Simulation summary

With vdW-DF-C09, we obtain for In2Ga5GeP2Sb6 (P1) (far pair) (remark: doubtful: it includes the strain energy of another functional's geometry) an interaction energy of the pair (negative for attraction) of -0.087 eV.
With SevenNet-0 (machine-learned potential), we obtain for Pd8PtTe6 (Cm) (close pair) an interaction energy of the pair (negative for attraction) of 0.004 eV.